r2SCAN+rVV10 run on GaI2(100) slab (C2, No. 5), d_slab = 12.4 Å finished: ionization potential (IP) = 6.6 eV
mBEEF run on TaGe2 (P3212, No. 153) finished: DOS within ~0.4 eV of EF = 0.323 states/eV per atom
MACE-MPA-0 (machine-learned potential) run on CsCuO (I4/mmm, No. 139) finished: VRH shear modulus G = 8.74 GPa, Young's modulus (Voigt–Reuss–Hill average) = 23.44 GPa, elastic stiffness coefficient c11 = 42.06 GPa, elastic stiffness coefficient c12 = 14.07 GPa, elastic stiffness coefficient c13 = 15.24 GPa, elastic stiffness coefficient c33 = 48.62 GPa
r2SCAN+D3(BJ) run on In2Sb4Te9 (Cm, No. 8), sheet, 1-layer finished: cleaving energy = 0.3 J/m^2